DFT results

- Ir2W2PO9 in Pm, pair arrangement: intermediate: r2SCAN d_min(P–P) 3.735 Å